DFT results

Within MVS, Nb2N in P42/mnm is found to have a density of states within about 0.2 eV of the Fermi level of 0.714 states/eV per atom.

Ti<sub>2</sub>MnRh<sub>2</sub>PdGa<sub>2</sub> in P-4m2, #115 was studied in r2SCAN, where its density of states within about 0.2 eV of the Fermi level equals 0.312 states/eV per atom, its shear modulus (Hill average) equals 84.59 GPa, its Young's modulus (Hill average) equals 223.0 GPa, its elastic constant C11 equals 326.6 GPa, its elastic constant C12 equals 117.2 GPa and its elastic constant C13 equals 171.3 GPa.

AlMoN<sub>2</sub> in P-3m1, #164 was studied in LAK, where its density of states within about 0.2 eV of the Fermi level equals 0.280 states/eV per atom and its mean Fermi velocity equals 6.360 10⁵ m/s.

Within r2SCAN, HfNbCSn in P-3m1, #164 is found to have a density of states within about 0.2 eV of the Fermi level of 0.337 states/eV per atom.

Mn<sub>2</sub>Co<sub>3</sub>Pt<sub>2</sub>Ni in I-4m2, #119 was studied in r2SCAN, where its density of states within about 0.2 eV of the Fermi level equals 0.757 states/eV per atom, its spin polarisation near the Fermi level equals -50.78 % and its largest spin moment on one atom equals 3.765 μB.

MgCeNi<sub>2</sub>P<sub>2</sub> in P-3m1, #164 was studied in PBEsol, where its density of states within about 0.2 eV of the Fermi level equals 0.596 states/eV per atom, its shear modulus (Hill average) equals 55.03 GPa, its Young's modulus (Hill average) equals 140.6 GPa, its elastic constant C11 equals 268.6 GPa, its elastic constant C12 equals 106.0 GPa and its elastic constant C13 equals 79.36 GPa.

Within r2SCAN, VW in Cmmm, #65 is found to have a density of states within about 0.2 eV of the Fermi level of 0.910 states/eV per atom, a mean Fermi velocity of 4.944 10⁵ m/s, a shear modulus (Hill average) of 80.15 GPa, a Young's modulus (Hill average) of 217.7 GPa, a Poisson's ratio (Hill average) of 0.358 and a longitudinal speed of sound in a polycrystal of 5.211 km/s.

Within r2SCAN+rVV10, TiWIrCu in Pm, #6 (at the lattice parameters of TiWNiCu) is found to have a density of states within about 0.2 eV of the Fermi level of 0.594 states/eV per atom.

Within LDA, ordered W<sub>1.5</sub>Mo<sub>1.5</sub>Ni in P4mm, #99 (+1.5% shear deformation between [001] and [110]) is found to have a density of states within about 0.2 eV of the Fermi level of 0.819 states/eV per atom.

Pu<sub>2</sub>O<sub>2</sub>Te in P-3m1, #164 was studied in HSE06 (remark: doubtful), where its density of states within about 0.2 eV of the Fermi level equals 0.082 states/eV per atom and its spin polarisation near the Fermi level equals 99.98 %.

Within r2SCAN+rVV10, V5W2Cr in I4/mmm is found to have a density of states within about 0.2 eV of the Fermi level of 1.097 states/eV per atom.

Within HSE06, Pt2Ni3Pb4 in P3m1 (at 6 GPa) is found to have a density of states within about 0.2 eV of the Fermi level of 0.351 states/eV per atom.